Relaxed structures from a DFT study of these cases:
- an As dangling bond (backed by two Ga and one As) with added F near the interface of Al2O3 on As-terminated GaAs(001)
- an As dangling bond (backed by two Ga and one As) near the interface of Al2O3 on As-terminated GaAs(001)

They can include metastable forms and reference structures, such as a clean host or a free molecule. Learned potentials proposed many of the starting structures, and made any amorphous part.

A periodic cell (Al56As56FGa48H3O78, charge -2), relaxed in r2SCAN:
242
Lattice="11.3358 0 0 0 11.3358 0 -0.0883 -0.3394 31.3893" pbc="T T T"
As 3.574 3.503 0.243
As 0.834 0.329 0.335
As 1.099 6.487 0.27
As 7.507 7.205 0.317
H 0.021 5.423 0.439
As 10.311 9.92 0.425
As 4.822 10.092 0.81
Ga 8.483 5.165 1.355
Ga 11.086 2.407 1.571
As 6.384 0.405 1.689
Ga 5.273 2.581 1.725
Ga 2.635 5.195 1.713
Ga 11.314 7.97 1.831
Ga 5.849 8.062 1.872
Ga 2.677 10.938 1.876
Ga 8.568 10.707 2.077
As 6.99 3.88 2.998
As 1.199 3.784 3.145
As 9.78 6.553 3.109
As 4.173 6.651 3.067
As 9.87 1.04 3.259
As 3.871 1.187 3.306
As 1.361 9.415 3.255
As 7.154 9.295 3.51
Ga 5.658 11.1 4.307
Ga 8.37 2.495 4.538
Ga 5.587 5.238 4.493
Ga 11.223 5.242 4.557
Ga 2.841 8.037 4.626
Ga 11.27 10.899 4.63
Ga 2.516 2.513 4.727
Ga 8.529 7.841 4.758
As 4.247 9.586 5.924
As 6.989 1.04 5.953
As 4.14 3.87 5.995
As 9.807 3.855 6.022
As 1.354 6.633 6
As 1.272 0.97 6.13
As 6.958 6.561 6.092
As 9.876 9.45 6.052
Ga 5.563 2.434 7.383
Ga 5.571 8.129 7.385
Ga 11.314 8.067 7.441
Ga 2.795 10.885 7.424
Ga 8.403 10.917 7.377
Ga 11.189 2.418 7.468
Ga 8.404 5.206 7.494
Ga 2.762 5.266 7.452
As 4.186 1.018 8.845
As 7.007 9.513 8.842
As 9.791 0.989 8.875
As 1.325 3.833 8.862
As 6.973 3.802 8.885
As 4.177 6.714 8.857
As 9.851 6.675 8.853
As 1.365 9.489 8.871
Ga 2.767 2.431 10.269
Ga 8.398 2.413 10.303
Ga 5.6 5.298 10.261
Ga 11.251 5.26 10.274
Ga 2.77 8.101 10.306
Ga 8.441 8.103 10.26
Ga 11.252 10.899 10.255
Ga 5.624 10.966 10.262
As 1.345 0.983 11.658
As 4.186 3.896 11.683
As 9.791 3.888 11.699
As 1.342 6.659 11.71
As 7.041 6.689 11.709
As 9.828 9.51 11.72
As 4.202 9.559 11.681
As 7.033 1.008 11.757
Ga 11.217 2.407 12.997
Ga 5.648 2.533 13.092
Ga 11.228 8.048 13.103
Ga 5.655 8.177 13.067
Ga 2.798 10.965 13.121
Ga 2.769 5.271 13.151
Ga 8.413 5.292 13.221
Ga 8.461 10.936 13.206
As 1.32 3.735 14.428
As 9.922 1.059 14.539
As 4.224 1.154 14.472
As 4.261 6.779 14.499
As 1.352 9.461 14.459
As 7.007 9.503 14.617
As 7.001 3.862 14.677
As 9.869 6.694 14.659
Ga 11.202 5.013 15.902
Ga 2.811 8.157 15.922
Ga 0.089 10.951 15.903
Ga 5.637 11.112 15.899
Ga 2.769 2.468 15.976
Ga 5.466 5.288 16.032
Ga 8.51 2.417 16.076
Ga 8.515 8.197 16.127
As 1.897 6.044 17.014
As 9.569 10.111 17.156
As 3.688 10.184 17.171
As 1.833 0.597 17.395
As 3.673 4.314 17.435
As 7.026 1.006 17.535
As 10.094 3.586 17.509
As 7.038 6.679 17.527
H 5.93 2.095 17.704
H 1.416 6.276 18.432
Al 8.712 5.233 18.624
Al 10.06 9.868 19.432
Al 4.266 10.299 19.521
O 9.757 6.147 19.713
Al 6.421 7.432 19.747
O 10.93 8.359 19.973
O 5.096 8.772 20.03
O 5.332 0.332 20.104
O 8.434 10.176 20.131
O 8.206 4.385 20.19
O 2.268 7.527 20.234
O 2.601 10.352 20.19
Al 7.294 0.163 20.319
O 2.751 2.028 20.267
Al 1.501 0.611 20.43
O 5.507 3.293 20.433
Al 1.221 9.108 20.405
O 0.094 10.688 20.409
O 5.151 6.3 20.469
O 8.274 1.648 20.564
Al 4.468 1.841 20.588
O 0.282 2.008 20.618
O 0.382 4.676 20.642
Al 3.968 7.598 20.731
Al 7.268 3.112 20.849
O 2.875 4.723 20.818
Al 1.58 5.952 20.81
O 7.772 7.789 20.812
Al 9.622 7.461 20.945
Al 1.562 3.31 20.964
Al 9.914 4.807 20.967
Al 4.624 4.741 21.161
Al 10.006 1.71 21.302
Al 7.899 9.277 21.902
O 9.719 3.314 22.088
O 7.241 10.97 22.135
O 9.766 6.109 22.209
O 9.64 8.948 22.152
O 1.099 9.088 22.176
O 1.806 0.673 22.291
O 4.432 1.756 22.356
Al 10.971 10.163 22.405
O 10.169 0.439 22.489
O 1.361 6.412 22.525
O 3.789 7.768 22.462
O 7.045 2.953 22.618
O 1.528 3.497 22.899
O 4.897 4.589 22.868
O 4.197 10.299 22.897
Al 3.442 0.435 23.026
Al 2.098 7.955 23.057
O 6.705 8.583 23.188
Al 4.963 8.865 23.293
Al 5.487 2.642 23.476
Al 8.603 3.125 23.459
Al 1.388 1.854 23.594
Al 1.352 5.112 23.739
Al 7.556 0.272 23.775
Al 9.569 6.006 23.954
O 8.681 1.594 24.239
O -0.055 10.402 24.18
O 6.05 0.988 24.372
O 8.52 4.578 24.391
Al 10.102 0.458 24.537
O 2.79 1.176 24.496
O 8.77 7.477 24.472
O -0.004 1.877 24.604
Al 4.667 5.117 24.612
O 2.822 5.676 24.586
O 8.704 10.457 24.558
O 11.144 5.431 24.667
O 2.086 8.548 24.699
Al 6.768 7.749 24.872
O 4.984 3.371 24.964
O 6.332 6.011 25.036
O 4.947 8.306 24.959
Al 9.135 8.946 25.403
Al 0.807 9.599 25.438
Al 7.565 5.005 25.896
Al 3.509 9.076 25.852
O 4.307 10.659 25.941
Al 5.651 0.443 26.026
Al 2.909 0.62 26.199
O 7.588 8.628 26.31
O 10.759 8.824 26.297
O 10.396 0.5 26.428
Al 0.009 2.024 26.415
Al 2.799 6.09 26.387
O 1.98 10.411 26.404
O 4.214 5.1 26.492
Al 10.858 5.178 26.536
O 9.065 5.743 26.588
O 4.481 1.582 26.839
O 1.752 1.948 26.778
Al 4.789 3.445 26.754
O 10.592 3.502 26.932
O 1.221 5.613 26.938
O 7.021 0.224 26.976
O 6.611 3.914 26.953
O 3.214 7.735 26.99
Al 7.758 8.415 28.064
Al 11.094 8.573 28.145
Al 10.423 0.242 28.19
O 3.732 3.197 28.417
Al 8.957 6.031 28.397
O 7.27 6.744 28.372
O 9.458 7.954 28.444
Al 1.754 2.392 28.541
O 11.233 1.761 28.601
O 10.659 5.518 28.569
O 0.227 10.252 28.622
Al 6.965 0.393 28.7
Al 6.89 3.746 28.735
O 1.11 7.612 28.698
Al 4.453 1.47 28.766
Al 3.014 7.748 28.799
O 8.891 -0.129 28.87
O 6.226 2.118 28.942
O 8.536 4.304 28.876
Al 1.119 5.736 28.884
O 5.185 -0.145 29.01
O 2.666 0.903 29.02
Al 10.513 3.617 28.982
O 1.07 3.897 29.133
O 2.955 5.916 29.088
O 4.834 7.831 29.346
O 7.099 9.442 29.328
O 5.642 4.896 29.406
O 3.012 9.482 29.373
Al 1.774 10.738 29.512
Al 3.914 4.501 29.658
Al 6.097 6.603 29.709
Al 4.869 9.611 29.761
Al 8.388 10.264 30.324
F 7.299 0.316 30.52
As 9.537 3.094 31.356

A periodic cell (Al56As56FGa48H3O78, charge -2), relaxed in r2SCAN:
242
Lattice="11.3358 0 0 0 11.3358 0 -0.0883 -0.3394 31.3893" pbc="T T T"
As 9.637 3.44 0.017
As 3.589 3.551 0.24
As 1.098 6.51 0.267
As 7.525 7.239 0.337
As 0.846 0.347 0.354
H 0.028 5.445 0.465
As 10.295 9.977 0.475
As 4.858 10.129 0.81
Ga 8.523 5.205 1.392
Ga 11.122 2.438 1.61
As 6.411 0.468 1.685
Ga 5.271 2.623 1.747
Ga 2.655 5.241 1.713
Ga 11.312 8.049 1.788
Ga 5.868 8.116 1.896
Ga 2.699 10.958 1.882
Ga 8.583 10.783 2.09
As 7.007 3.918 3.006
As 9.818 6.608 3.11
As 4.191 6.693 3.073
As 1.223 3.836 3.156
As 9.898 1.084 3.293
As 3.851 1.24 3.305
As 1.381 9.437 3.258
As 7.19 9.338 3.52
Ga 5.713 11.2 4.214
Ga 5.602 5.275 4.498
Ga 8.394 2.543 4.557
Ga 11.244 5.291 4.56
Ga 2.866 8.082 4.639
Ga 11.297 10.925 4.637
Ga 2.514 2.551 4.743
Ga 8.551 7.874 4.761
As 7.002 1.077 5.946
As 4.285 9.644 5.901
As 4.153 3.902 5.998
As 9.83 3.902 6.03
As 1.376 6.671 6.006
As 1.285 0.999 6.145
As 6.973 6.598 6.093
As 9.896 9.48 6.058
Ga 5.575 2.461 7.38
Ga -0.006 8.096 7.447
Ga 5.576 8.17 7.372
Ga 2.82 10.907 7.416
Ga 8.412 10.946 7.369
Ga 11.198 2.448 7.473
Ga 8.415 5.242 7.496
Ga 2.776 5.295 7.456
As 4.198 1.044 8.845
As 7.018 9.54 8.838
As 9.797 1.016 8.874
As 6.985 3.83 8.883
As 1.337 3.861 8.864
As 4.192 6.746 8.854
As 9.863 6.704 8.857
As 1.382 9.519 8.871
Ga 11.261 10.924 10.249
Ga 8.405 2.437 10.301
Ga 2.777 2.453 10.266
Ga 5.609 5.324 10.256
Ga 11.259 5.284 10.274
Ga 2.781 8.125 10.303
Ga 8.448 8.13 10.257
Ga 5.635 10.99 10.258
As 1.353 1.005 11.656
As 4.195 3.918 11.68
As 9.8 3.908 11.699
As 1.351 6.681 11.708
As 7.05 6.711 11.707
As 9.837 9.532 11.717
As 4.211 9.582 11.68
As 7.041 1.029 11.756
Ga 11.223 2.423 12.994
Ga 5.652 2.55 13.088
Ga 2.774 5.288 13.145
Ga 11.234 8.066 13.098
Ga 5.659 8.194 13.063
Ga 2.804 10.983 13.117
Ga 8.418 5.309 13.217
Ga 8.467 10.952 13.2
As 1.327 3.748 14.425
As 9.927 1.071 14.536
As 4.229 1.171 14.472
As 4.265 6.793 14.494
As 1.356 9.477 14.457
As 7.012 9.518 14.613
As 7.007 3.875 14.673
As 9.876 6.708 14.656
Ga 11.205 5.024 15.897
Ga 2.812 8.167 15.915
Ga 0.092 10.963 15.901
Ga 5.641 11.124 15.895
Ga 2.773 2.481 15.976
Ga 5.466 5.297 16.021
Ga 8.511 2.423 16.069
Ga 8.518 8.208 16.119
As 1.898 6.053 17.01
As 9.57 10.122 17.153
As 3.691 10.192 17.163
As 1.837 0.604 17.397
As 3.677 4.326 17.432
As 7.028 1.013 17.537
As 10.1 3.586 17.499
As 7.038 6.681 17.514
H 5.93 2.1 17.711
H 1.413 6.279 18.429
Al 8.704 5.222 18.602
Al 10.057 9.855 19.423
Al 4.265 10.284 19.51
O 9.752 6.131 19.692
Al 6.416 7.415 19.733
O 10.926 8.343 19.964
O 5.093 8.756 20.024
O 5.333 0.312 20.104
O 8.429 10.158 20.132
O 8.201 4.364 20.172
O 2.264 7.515 20.226
O 2.6 10.334 20.183
Al 7.29 0.147 20.315
O 2.754 2.013 20.264
Al 1.503 0.593 20.415
O 5.502 3.276 20.43
Al 1.217 9.094 20.397
O 0.091 10.67 20.403
O 5.148 6.284 20.459
O 8.273 1.627 20.569
Al 4.468 1.823 20.585
O 0.284 1.988 20.612
O 0.379 4.657 20.62
Al 3.964 7.581 20.72
Al 7.265 3.094 20.839
O 2.87 4.71 20.8
Al 1.574 5.937 20.788
O 7.769 7.769 20.799
Al 1.562 3.296 20.944
Al 9.911 4.782 20.935
Al 9.617 7.44 20.925
Al 4.617 4.726 21.15
Al 10.009 1.683 21.294
Al 7.896 9.257 21.885
O 9.718 3.293 22.07
O 9.634 8.923 22.147
O 7.237 10.947 22.139
O 9.764 6.08 22.18
O 1.095 9.07 22.17
O 1.81 0.65 22.28
O 4.436 1.728 22.354
Al 10.965 10.135 22.401
O 10.173 0.415 22.488
O 1.353 6.392 22.507
O 3.783 7.745 22.452
O 7.036 2.935 22.613
O 1.53 3.485 22.879
O 4.875 4.582 22.859
O 4.193 10.274 22.904
Al 3.44 0.411 23.022
Al 2.092 7.932 23.046
O 6.7 8.548 23.172
Al 4.958 8.837 23.283
Al 8.603 3.093 23.436
Al 5.485 2.607 23.481
Al 1.398 1.841 23.568
Al 1.342 5.094 23.72
Al 7.552 0.248 23.779
Al 9.567 5.974 23.916
O 8.683 1.572 24.23
O 11.257 10.354 24.186
O 6.055 0.974 24.389
O 8.517 4.548 24.369
Al 10.108 0.44 24.534
O 2.789 1.163 24.488
O 8.788 7.438 24.453
O 0.001 1.87 24.568
Al 4.628 5.096 24.598
O 2.791 5.656 24.594
O 8.696 10.437 24.571
O 11.132 5.413 24.652
O 2.075 8.509 24.693
Al 6.758 7.705 24.838
O 4.94 8.275 24.949
O 4.96 3.353 24.954
O 6.315 5.971 25.017
Al 9.141 8.915 25.38
Al 0.797 9.553 25.439
Al 7.529 4.938 25.85
Al 3.502 9.062 25.843
O 4.308 10.642 25.934
Al 5.655 0.422 26.05
Al 2.91 0.6 26.19
O 7.587 8.546 26.268
O 10.746 8.783 26.321
O 10.431 0.519 26.413
Al 0.032 2.042 26.368
Al 2.773 6.086 26.405
O 1.982 10.386 26.373
O 4.188 5.086 26.483
Al 10.853 5.176 26.512
O 9.018 5.678 26.595
Al 4.749 3.425 26.743
O 4.476 1.564 26.846
O 1.761 1.939 26.777
O 10.624 3.507 26.914
O 7 0.189 27.019
O 6.581 3.873 26.953
O 1.176 5.654 26.956
O 3.204 7.732 26.993
Al 7.742 8.382 28.003
Al 10.447 0.285 28.178
Al 11.093 8.687 28.188
O 3.738 3.197 28.414
Al 8.865 5.704 28.386
Al 1.773 2.409 28.54
O 7.409 6.706 28.454
O 11.246 1.791 28.632
O 10.585 5.554 28.611
O 0.298 10.339 28.616
Al 6.84 3.638 28.738
O 1.069 7.649 28.714
O 9.389 8.587 28.661
O 8.906 -0.067 28.815
Al 6.975 0.296 28.769
Al 4.457 1.441 28.785
Al 3.014 7.752 28.806
O 8.524 4.057 28.852
Al 1.074 5.775 28.917
O 5.164 -0.165 29.035
O 2.674 0.921 29.038
O 6.217 2.039 29.019
Al 10.556 3.536 29.048
O 1.064 3.923 29.12
O 2.929 5.922 29.06
O 6.982 9.404 29.189
O 4.847 7.772 29.348
O 5.665 4.882 29.384
O 3.044 9.469 29.388
Al 3.913 4.522 29.643
Al 1.824 10.748 29.552
Al 6.129 6.579 29.75
Al 4.954 9.566 29.747
Al 8.586 9.954 29.999
F 7.409 -0.024 30.547

A periodic cell (Al56As56FGa48H3O78, charge -1, net moment 1 μB), relaxed in r2SCAN:
242
Lattice="11.3358 0 0 0 11.3358 0 -0.0883 -0.3394 31.3893" pbc="T T T"
As 9.633 3.465 0.04
As 3.57 3.561 0.277
As 1.082 6.55 0.278
As 0.831 0.362 0.36
As 7.502 7.27 0.361
H 0.014 5.486 0.487
As 10.221 10.032 0.523
As 4.813 10.131 0.738
As 6.377 0.574 1.271
Ga 8.532 5.246 1.404
Ga 11.137 2.477 1.618
Ga 2.636 5.281 1.717
Ga 5.272 2.704 1.791
Ga 11.279 8.09 1.785
Ga 5.831 8.158 1.889
Ga 2.696 10.963 1.876
Ga 8.496 10.928 2.124
As 7.02 3.951 3.028
As 4.182 6.721 3.082
As 9.799 6.654 3.132
As 1.264 3.83 3.173
As 4.028 1.136 3.317
As 9.896 1.142 3.313
As 1.369 9.459 3.262
As 7.094 9.478 3.495
Ga 5.599 5.309 4.518
Ga 8.366 2.55 4.588
Ga 11.225 5.279 4.571
Ga 2.807 8.057 4.631
Ga 11.287 10.95 4.648
Ga 2.631 2.52 4.716
Ga 8.501 7.989 4.738
Ga 5.555 11.012 4.66
As 7.004 1.093 6.037
As 4.175 3.922 6.016
As 9.806 3.91 6.05
As 1.348 6.663 6.025
As 1.308 1.029 6.12
As 6.978 6.649 6.083
As 4.161 9.545 6.056
As 9.886 9.518 6.071
Ga 5.58 2.502 7.442
Ga 8.433 10.969 7.435
Ga 11.21 2.466 7.473
Ga 2.768 5.299 7.471
Ga 8.41 5.28 7.503
Ga 5.595 8.14 7.459
Ga 11.309 8.109 7.456
Ga 2.761 10.957 7.499
As 9.824 1.041 8.9
As 4.196 1.068 8.877
As 1.335 3.87 8.877
As 6.994 3.871 8.91
As 4.178 6.735 8.891
As 9.857 6.722 8.873
As 1.353 9.521 8.901
As 7.023 9.557 8.873
Ga 2.769 2.47 10.298
Ga 8.414 2.461 10.318
Ga 5.606 5.332 10.299
Ga 11.256 5.295 10.288
Ga 2.772 8.134 10.33
Ga 8.447 8.137 10.29
Ga 11.255 10.934 10.291
Ga 5.629 11.003 10.29
As 1.353 1.014 11.679
As 4.191 3.925 11.703
As 9.802 3.925 11.716
As 1.347 6.687 11.722
As 7.047 6.722 11.732
As 9.832 9.541 11.74
As 4.205 9.591 11.695
As 7.045 1.047 11.764
Ga 11.221 2.434 13.011
Ga 5.653 2.557 13.105
Ga 11.232 8.072 13.117
Ga 5.654 8.206 13.082
Ga 2.803 10.992 13.139
Ga 2.771 5.298 13.165
Ga 8.417 5.318 13.239
Ga 8.461 10.963 13.217
As 1.328 3.754 14.435
As 9.926 1.079 14.543
As 4.23 1.178 14.483
As 4.262 6.801 14.505
As 1.356 9.48 14.466
As 7.009 9.528 14.622
As 7.006 3.881 14.683
As 9.877 6.714 14.668
Ga 11.205 5.027 15.906
Ga 2.81 8.173 15.928
Ga 0.09 10.967 15.906
Ga 5.642 11.132 15.903
Ga 2.773 2.486 15.988
Ga 5.466 5.304 16.028
Ga 8.511 2.426 16.077
Ga 8.518 8.215 16.126
As 1.895 6.058 17.015
As 9.563 10.134 17.15
As 3.693 10.196 17.162
As 1.836 0.605 17.398
As 3.676 4.334 17.437
As 7.026 1.021 17.539
As 10.107 3.581 17.5
As 7.041 6.682 17.508
H 5.929 2.109 17.71
H 1.404 6.281 18.432
Al 8.706 5.22 18.592
Al 10.059 9.852 19.416
Al 4.271 10.277 19.507
O 9.757 6.128 19.678
Al 6.421 7.411 19.729
O 10.931 8.339 19.951
O 5.098 8.75 20.018
O 5.338 0.305 20.097
O 8.431 10.15 20.124
O 2.759 2.008 20.244
O 8.205 4.36 20.158
O 2.27 7.512 20.216
O 2.604 10.328 20.17
Al 7.293 0.14 20.311
Al 1.508 0.587 20.395
O 5.507 3.27 20.416
Al 1.223 9.088 20.384
O 0.093 10.666 20.395
O 5.156 6.277 20.454
O 8.278 1.62 20.559
Al 4.472 1.817 20.57
O 0.289 1.982 20.598
O 0.384 4.651 20.601
Al 3.97 7.573 20.711
Al 7.27 3.087 20.821
O 2.875 4.707 20.786
Al 1.578 5.933 20.77
O 7.775 7.761 20.792
Al 1.568 3.291 20.919
Al 9.917 4.775 20.917
Al 9.623 7.435 20.912
Al 4.621 4.718 21.136
Al 10.015 1.677 21.281
Al 7.903 9.25 21.875
O 9.725 3.287 22.057
O 9.641 8.916 22.137
O 7.241 10.938 22.131
O 9.772 6.072 22.164
O 1.101 9.066 22.157
O 1.818 0.638 22.259
O 4.434 1.726 22.338
O 3.789 7.734 22.444
Al 10.972 10.13 22.383
O 10.179 0.41 22.48
O 1.356 6.386 22.491
O 7.04 2.932 22.596
O 4.877 4.561 22.849
O 1.538 3.477 22.855
O 4.198 10.265 22.897
Al 3.447 0.403 23.006
Al 2.096 7.925 23.029
O 6.707 8.538 23.166
Al 4.964 8.827 23.273
Al 8.606 3.085 23.419
Al 1.404 1.833 23.536
Al 5.483 2.617 23.457
Al 1.348 5.082 23.692
Al 7.551 0.243 23.769
Al 9.573 5.962 23.895
O 8.685 1.566 24.219
O 11.259 10.345 24.173
O 6.049 0.97 24.363
O 8.524 4.538 24.36
O 8.798 7.423 24.446
Al 10.11 0.432 24.507
O 2.786 1.156 24.473
O 0.006 1.87 24.536
Al 4.632 5.084 24.587
O 11.139 5.394 24.634
O 2.792 5.639 24.578
O 8.699 10.431 24.561
O 2.076 8.495 24.682
Al 6.761 7.691 24.826
O 4.975 3.347 24.947
O 4.945 8.263 24.94
O 6.317 5.958 25.011
Al 9.145 8.907 25.361
Al 0.799 9.543 25.422
Al 7.534 4.923 25.836
Al 3.502 9.045 25.827
O 4.301 10.63 25.917
Al 5.645 0.416 26.013
Al 2.906 0.582 26.168
Al 0.048 2.04 26.32
O 7.597 8.522 26.261
O 10.747 8.778 26.314
O 10.454 0.522 26.395
Al 2.766 6.071 26.378
O 1.978 10.372 26.367
O 4.18 5.071 26.478
Al 10.86 5.151 26.48
O 9.03 5.652 26.595
Al 4.753 3.416 26.732
O 4.471 1.554 26.83
O 1.759 1.916 26.781
O 10.647 3.488 26.914
O 7.001 0.183 26.968
O 6.582 3.872 26.953
O 1.173 5.638 26.951
O 3.199 7.712 26.978
Al 7.754 8.343 27.989
Al 10.467 0.283 28.153
Al 11.105 8.676 28.169
O 3.758 3.179 28.422
Al 8.877 5.658 28.381
Al 1.761 2.381 28.542
O 7.434 6.675 28.477
O 10.589 5.519 28.64
O 0.301 10.327 28.619
O 8.916 -0.099 28.75
Al 6.993 0.278 28.709
O 11.248 1.776 28.672
Al 6.842 3.617 28.731
O 1.069 7.629 28.705
O 9.4 8.573 28.669
Al 4.467 1.42 28.754
Al 3.011 7.728 28.787
O 8.532 4.015 28.851
Al 1.077 5.754 28.902
O 5.182 -0.187 28.996
O 6.23 2.012 29.003
O 2.684 0.91 29.053
Al 10.568 3.522 29.053
O 1.081 3.906 29.132
O 2.927 5.906 29.078
O 6.991 9.379 29.163
O 4.855 7.748 29.317
O 5.675 4.86 29.407
O 3.047 9.45 29.359
Al 1.831 10.732 29.544
Al 3.917 4.504 29.644
Al 4.962 9.539 29.683
Al 6.133 6.563 29.752
Al 8.626 9.915 29.933
F 7.465 -0.036 30.491

A periodic cell (Al56As56FGa48H3O78, charge +1, net moment 1 μB), relaxed in r2SCAN:
242
Lattice="11.3358 0 0 0 11.3358 0 -0.0883 -0.3394 31.3893" pbc="T T T"
As 3.48 3.678 0.236
As 10.125 3.988 0.185
As 1.16 6.697 0.278
As 0.792 0.339 0.378
H 11.214 5.134 0.366
As 7.479 7.327 0.356
As 10.149 10.043 0.583
As 4.733 10.116 0.695
Ga 5.398 3.008 1.429
As 6.058 0.68 1.499
Ga 8.484 5.404 1.551
Ga 11.276 2.424 1.687
Ga 2.634 5.399 1.736
Ga 11.271 8.104 1.804
Ga 5.811 8.198 1.888
Ga 2.655 10.87 1.864
Ga 8.462 10.954 2.228
As 7.028 3.965 3.019
As 4.206 6.756 3.107
As 1.373 3.831 3.177
As 9.869 6.656 3.195
As 4.225 0.92 3.256
As 9.908 1.181 3.322
As 1.359 9.431 3.298
As 7.115 9.436 3.518
Ga 5.639 5.359 4.537
Ga 8.385 2.548 4.624
Ga 11.29 5.232 4.617
Ga 2.855 2.572 4.653
Ga 2.823 8.052 4.671
Ga -0.003 10.967 4.658
Ga 8.58 8.003 4.782
Ga 5.619 10.88 4.805
As 1.46 1.048 6.018
As 4.284 3.944 6.037
As 1.384 6.643 6.045
As 7.044 1.074 6.061
As 9.84 3.895 6.062
As 7.045 6.655 6.093
As 4.179 9.475 6.135
As 9.941 9.548 6.09
Ga 11.312 2.449 7.436
Ga 5.644 2.489 7.484
Ga 2.813 5.286 7.496
Ga 8.461 5.276 7.533
Ga 0.013 8.107 7.479
Ga 5.648 8.098 7.518
Ga 2.803 10.957 7.52
Ga 8.487 10.969 7.477
As 9.913 1.039 8.881
As 4.237 1.063 8.885
As 1.383 3.854 8.876
As 7.051 3.864 8.925
As 4.224 6.701 8.917
As 9.899 6.722 8.882
As 1.395 9.518 8.905
As 7.068 9.549 8.886
Ga 2.808 2.456 10.318
Ga 8.487 2.452 10.32
Ga 5.651 5.306 10.333
Ga 11.298 5.285 10.295
Ga 2.814 8.125 10.341
Ga 8.486 8.128 10.314
Ga 11.299 10.92 10.31
Ga 5.669 10.993 10.307
As 1.392 1.002 11.685
As 7.099 1.039 11.75
As 4.227 3.906 11.715
As 9.848 3.919 11.718
As 1.385 6.677 11.718
As 7.085 6.71 11.74
As 9.869 9.532 11.745
As 4.242 9.582 11.696
Ga 11.257 2.423 13.018
Ga 5.697 2.536 13.108
Ga 11.264 8.055 13.121
Ga 5.684 8.193 13.088
Ga 2.802 5.287 13.172
Ga 2.836 10.976 13.151
Ga 8.493 10.952 13.224
Ga 8.453 5.305 13.252
As 1.359 3.744 14.434
As 9.954 1.069 14.54
As 4.267 1.162 14.478
As 4.287 6.79 14.499
As 1.383 9.464 14.462
As 7.037 9.517 14.616
As 7.037 3.867 14.681
As 9.909 6.703 14.671
Ga 11.231 5.01 15.909
Ga 2.833 8.155 15.929
Ga 0.113 10.952 15.901
Ga 5.665 11.112 15.904
Ga 2.805 2.472 15.982
Ga 5.489 5.291 16.021
Ga 8.537 2.41 16.08
Ga 8.539 8.203 16.125
As 1.924 6.038 17.01
As 9.571 10.133 17.133
As 3.707 10.181 17.148
As 1.856 0.594 17.381
As 3.707 4.316 17.431
As 7.041 1.01 17.534
As 10.123 3.571 17.5
As 7.041 6.681 17.49
H 5.943 2.098 17.698
H 1.435 6.263 18.428
Al 8.698 5.209 18.566
Al 10.048 9.851 19.403
Al 4.256 10.266 19.494
O 9.742 6.122 19.652
Al 6.403 7.401 19.712
O 10.915 8.338 19.942
O 5.083 8.742 20.013
O 5.321 0.295 20.081
O 8.191 4.347 20.131
O 8.42 10.144 20.113
O 2.74 1.998 20.24
O 2.254 7.513 20.206
O 2.59 10.325 20.165
Al 7.276 0.133 20.282
Al 1.492 0.579 20.392
O 5.486 3.257 20.401
O 5.138 6.266 20.437
Al 1.207 9.086 20.375
O 0.074 10.663 20.39
O 8.262 1.61 20.55
Al 4.454 1.803 20.557
O 0.272 1.971 20.589
O 0.364 4.644 20.585
Al 1.555 5.93 20.74
Al 3.954 7.562 20.698
Al 7.251 3.078 20.796
O 2.852 4.701 20.769
O 7.755 7.755 20.774
Al 1.546 3.284 20.898
Al 9.898 4.765 20.887
Al 9.602 7.43 20.884
Al 4.599 4.706 21.109
Al 9.996 1.668 21.267
Al 7.882 9.245 21.851
O 9.707 3.281 22.042
O 9.745 6.066 22.131
O 9.617 8.906 22.132
O 7.21 10.929 22.111
O 1.082 9.069 22.152
O 1.793 0.627 22.26
O 4.419 1.706 22.33
O 3.774 7.724 22.433
Al 10.946 10.121 22.372
O 10.16 0.406 22.48
O 1.334 6.387 22.465
O 7.016 2.924 22.576
O 1.509 3.464 22.842
O 4.846 4.54 22.83
Al 3.421 0.401 23.004
Al 2.078 7.924 23.009
O 4.147 10.249 22.96
O 6.689 8.53 23.158
Al 4.946 8.815 23.261
Al 5.458 2.621 23.434
Al 8.581 3.078 23.391
Al 1.372 1.824 23.523
Al 1.327 5.075 23.647
Al 7.514 0.242 23.742
Al 9.537 5.959 23.848
O 8.653 1.564 24.206
O 11.204 10.32 24.18
O 8.501 4.531 24.339
O 6.026 0.961 24.377
O 8.774 7.406 24.446
Al 10.064 0.421 24.49
O 2.761 1.165 24.473
O -0.019 1.843 24.541
Al 4.604 5.081 24.557
O 11.106 5.38 24.589
O 2.764 5.627 24.554
O 8.653 10.434 24.559
O 2.05 8.475 24.674
Al 6.739 7.688 24.813
O 4.974 3.352 24.937
O 4.926 8.257 24.936
O 6.286 5.953 24.999
Al 9.124 8.908 25.332
Al 0.773 9.522 25.408
Al 7.501 4.912 25.8
Al 3.485 9.043 25.803
Al 5.638 0.409 26.029
O 4.282 10.626 25.962
Al 2.881 0.57 26.154
Al 0.012 2.015 26.308
Al 2.729 6.083 26.335
O 7.581 8.521 26.254
O 10.713 8.775 26.32
O 10.369 0.538 26.429
Al 10.826 5.152 26.393
O 1.94 10.368 26.356
O 4.134 5.068 26.471
O 9.001 5.616 26.59
Al 4.726 3.419 26.706
O 4.453 1.56 26.838
O 1.716 1.888 26.797
O 10.645 3.497 26.914
O 1.12 5.666 26.915
O 6.967 0.193 27.035
O 6.563 3.877 26.956
O 3.164 7.715 26.965
Al 7.731 8.378 27.98
Al 10.375 0.314 28.189
Al 11.06 8.714 28.16
O 3.737 3.189 28.415
Al 8.843 5.641 28.365
Al 1.724 2.385 28.536
O 7.438 6.701 28.493
O 0.243 10.367 28.634
Al 4.433 1.442 28.749
O 11.182 1.803 28.709
Al 6.82 3.619 28.716
O 10.548 5.522 28.665
O 1.016 7.649 28.697
O 9.357 8.665 28.689
Al 6.943 0.289 28.775
Al 1.034 5.772 28.83
Al 2.965 7.747 28.763
O 8.842 0.005 28.914
Al 10.553 3.556 28.902
O 8.528 3.984 28.885
O 5.139 -0.154 29.046
O 2.647 0.939 29.092
O 6.207 2.029 29.071
O 1.057 3.926 29.09
O 2.874 5.93 29.051
O 6.938 9.406 29.155
O 4.822 7.751 29.31
O 3.013 9.467 29.336
O 5.658 4.878 29.404
Al 1.795 10.747 29.516
Al 3.887 4.549 29.576
Al 4.933 9.544 29.646
Al 6.114 6.582 29.735
Al 8.554 9.922 29.992
F 7.353 -0.139 30.688
